DFT results

DFT (PBEsol) gives Mo₃CrN₄ in P6̄m2, no. 187 ((0001) plane strained biaxially by -0.8%) a volume of 9.2 Å³/atom.
DFT (PBE) gives ScAl3N4 in Pm-3m (+2% uniaxial strain along [110]) a volume of 9.5 Å³/atom.